[r2SCAN] UPS (P4/nmm), (100) surface, 5.6 Å thick film: electronic DOS in a window of about ±0.2 eV centered on the Fermi energy = 0.759 states/eV per atom, near-EF spin polarization = 99.71 %, maximum spin magnetic moment on a single atom = 2.415 μB
[r2SCAN] TaMoSe3Te (Pmm2), Fe substituting for Mo (next to 4 Se and 2 Te), 25% Fe: electronic DOS in a window of about ±0.4 eV centered on the Fermi energy = 0.468 states/eV per atom
[LDA] Hf₄Se₅Te₃ (Pm): electronic DOS in a window of about ±0.4 eV centered on the Fermi energy = 0.193 states/eV per atom
[r2SCAN] Cd₂RbCsSbAs (Imm2): density ρ = 5.258 g/cm3, average nearest-neighbor distance = 3.126 Å, lattice parameter along the a axis = 6.782 Å, cell parameter along the b axis = 6.803 Å, unit-cell edge length c = 17.52 Å, mean bond length at the Sb site for 4-fold coordination = 2.978 Å
[rVV10] AlCuTe₂ (Pm): bulk modulus = 26 GPa
[MACE-MPA-0+D3(BJ) (machine-learned potential)] BiLa₆SbO₆ (Cm): polycrystalline shear wave velocity = 2.147 km s⁻¹, θD^el = 256.7 K
[optB88-vdW] Bi₂Se₂Te (Immm), (100) surface, 10.6 Å thick film: conduction band minimum below the vacuum level = 4.67 eV
[SevenNet-0 (machine-learned potential)] CdNaCsO₂ (C2/c): bulk modulus = 41 GPa
[PBEsol] Fe5Co4Pd (P4/m): lowest zone-center optical phonon frequency (negative if imaginary) = 99.15 cm⁻¹
[HSE06] VTi₂Si₂Ge (Cmmm), (010) surface, 12.8 Å thick film: calculated energy band gap = 0.00 eV
[PBEsol] RuIr5Ga4 (P4/mmm), (101) surface, 11.2 Å film: work function φ = 4.59 eV
[r2SCAN+D3(BJ)] BiSF (Pnma): electron effective mass = 0.49 mₑ
[r2SCAN] ZrNa₂TeO₆ (R3̄), Ta_Zr defect, 1/4 substitution: reflectance (589 nm) = 8.403 %, refractive index at a wavelength of 589 nm = 1.815, imaginary part of the refractive index at 589 nm = 0.042, refractive index at a wavelength of 193 nm = 2.047, imaginary part of the refractive index at 193 nm = 1.103
[r2SCAN] Ga₃InSe₃S, neutral Vac_Se defect (next to 3 Ga) in a sheet, periodic cell with 48 atoms (remark: doubtful): conduction band minimum below the vacuum level = 4.45 eV
[GAM] Bi₂O₂Se (I4/mmm), Ru_Bi defect, doped with 6.25% ruthenium: total spin moment per cell = 4.995 μB, maximum spin magnetic moment on a single atom = 3.440 μB
[PBEsol] Au₈Cr (I4/mmm), (100) surface, 8.6 Å thick film: net magnetic moment μ = 0.45 μB per atom
[PET-OMat-S (machine-learned potential)] Mo₂CSi (P6̄m2), substitutional vanadium on the Mo site, 1/18 substitution: substitution energy E_sub = -0.31 eV
[HSE06] V₁₁Ti₂ (R3̄m), neutral Va_Ti defect, 52-atom supercell, V-rich conditions (remark: doubtful: it includes the strain energy of another functional's geometry): defect formation energy = 3.97 eV
[r2SCAN+rVV10+SOC] RuPdCaGe₂ (I4̄m2), Pt_Pd defect, 1/5 substitution: electronic DOS in a window of about ±0.4 eV centered on the Fermi energy = 0.360 states/eV per atom
[r2SCAN] MnRb₂F₅ (P4/mmm), neutral Vac_Mn defect, periodic cell with 32 atoms: total spin moment per cell = 1.085 μB, maximum spin magnetic moment on a single atom = 3.337 μB
[HSE06] In₃ZnAsTe₄ (P1), Al_Zn defect, 1/4 substitution (remark: doubtful: it includes the strain energy of another functional's geometry): substitution energy E_sub = 0.66 eV
[MACE-MPA-0 (machine-learned potential)] Zn₂MgSr (R3̄m): formation energy from the elements = -0.17 eV atom⁻¹
[optB86b-vdW] Ta4FeRh (P4/mcc): electronic DOS in a window of about ±0.4 eV centered on the Fermi energy = 0.954 states/eV per atom
[WC] CuBeSeTe (Cc): electronic DOS in a window of about ±0.4 eV centered on the Fermi energy = 0.554 states/eV per atom